Calculated properties

compound & space group & method & remark & result & expt. \\
\hline
BaNb2O6 & Pbam & r2SCAN shifted to the HSE06 gap & - & n∞ 2.15; high-frequency dielectric constant 4.63; refractive index at a wavelength of 589 nm 2.21; birefringence in the long-wavelength limit 0.139; birefringence at 589 nm 0.170; Abbe's number 26 & - \\
Sc2RhZn3 & No. 166 & r2SCAN & - & 3d orbital population per Sc atom (occupied states) 2.0; EF-referenced center of mass of the occupied Sc 3d partial DOS -1.81 eV; 4d orbital population per Rh atom (occupied states) 8.6; EF-referenced center of mass of the occupied Rh 4d partial DOS -2.70 eV; 3d orbital population per Zn atom (occupied states) 9.9; EF-referenced center of mass of the occupied Zn 3d partial DOS -7.43 eV & - \\
KCeAgSe3 & No. 11 & r2SCAN+rVV10 & - & enthalpy of formation -1.39 eV atom⁻¹ & - \\
In3AsS2 & No. 71 & r2SCAN & - & Fermi-level density of states 0.25 per eV per atom & - \\
MgMnAu2 & No. 123 & r2SCAN & - & dNN(Mn–Au) 2.78 Å; dNN(Mg–Au) 2.84 Å & - \\
Rb3Ce3ZrS8 & No. 166 & r2SCAN+rVV10 & - & E above hull 24 meV/atom; cohesive energy Ec 5.13 eV atom⁻¹; D_calc 3.76 g/cm^3 & - \\
Cs2Na3InO4 & No. 14 & r2SCAN & - & average volume of cesium atoms by Bader partitioning 34.1 Å3; average volume of sodium atoms by Bader partitioning 8.6 Å3; average volume of indium atoms by Bader partitioning 15.7 Å3; average volume of oxygen atoms by Bader partitioning 19.5 Å3 & - \\
Sr2RhPt & No. 38 & r2SCAN & metallic, and in good metals electrons carry most of the heat & B/G 2.41; longitudinal sound velocity 3.28 km/s; transverse acoustic velocity 1.70 km/s; average speed of sound 1.90 km/s; Debye temperature 187 K; minimum phonon thermal conductivity 0.41 W/m-K & - \\
CrFe4Rh5 & P4/mmm & r2SCAN & - & enthalpy of formation -0.19 eV atom⁻¹ & - \\
C8H12FeKN8 & No. 15 & r2SCAN+rVV10 & - & valence band effective density of states Nv at room temperature 5.4e+20 per cm³; valence-band separation Ev1 − Ev2 within the VBM spin channel 0.00 eV; absolute energy difference between the majority- and minority-spin VBMs 0.59 eV & - \\
LiAg2Cl4 & No. 74 & r2SCAN & - & average volume of lithium atoms by Bader partitioning 3.8 Å3; average volume of silver atoms by Bader partitioning 19.7 Å3; average volume of chlorine atoms by Bader partitioning 28.5 Å3 & - \\
Rb3Na2CuP2 & No. 194 & r2SCAN+rVV10 & - & electron effective mass 0.28 m_0 & - \\
L21 ScNi2Ga & - & r2SCAN & - & 4p orbital population per Ga atom (occupied states) 2.8; EF-referenced center of mass of the occupied Ga 4p partial DOS -3.29 eV & - \\
La2Pt3Al4Ge & No. 115 & r2SCAN & - & enthalpy of formation -1.06 eV atom⁻¹ & - \\
K2ZrSi2O7 & P21/c & r2SCAN & - & E above hull 0.0 meV/atom; cohesive energy Ec 6.10 eV atom⁻¹; D_calc 3.32 g/cm^3 & density = 3.28 g/cm³ (monoclinic, single crystal, X-ray density, X-ray diffraction) \\
MoTeSe & No. 160 & r2SCAN+rVV10 & - & modulus of rigidity (G) 30.2 GPa; modulus of elasticity in tension 74.2 GPa; Poisson's ratio σ 0.23; D_calc 7.26 g/cm^3; incompressibility K 36.3 GPa; universal anisotropic index 3.2 & - \\